## single Cu adatom at an A-type step on Cu(111) with 50% W in the edge row, at every other site
transition-state theory on r²SCAN+rVV10 with PBEsol's prefactor results
remark: this method missed its lab check on barriers; the slab's magnetism may be an artefact; the added element's arrangement is assumed
per-path rate constant for hopping along the foot of the step at 25 °C: 1.5e+06 s⁻¹
per-path rate constant for hopping along the foot of the step at 100 °C: 3e+07 s⁻¹
per-path rate constant for hopping along the foot of the step at 250 °C: 8.8e+08 s⁻¹
per-path rate constant for hopping along the foot of the step at 400 °C: 5.8e+09 s⁻¹

## single Ir adatom at a B-type step on Ir(111) with Sn in every other edge site
transition-state theory on PBEsol with r²SCAN+rVV10's prefactor results
remark: the same calculation in r2SCAN+rVV10 missed its lab check on barriers; the adatom is metastable, as it's lower once it enters or rearranges the surface; the added element's arrangement is assumed
per-path rate constant for hopping along the foot of the step at 25 °C: 0.0012 s⁻¹
per-path rate constant for hopping along the foot of the step at 100 °C: 1.4 s⁻¹
per-path rate constant for hopping along the foot of the step at 250 °C: 4400 s⁻¹
per-path rate constant for hopping along the foot of the step at 400 °C: 380000 s⁻¹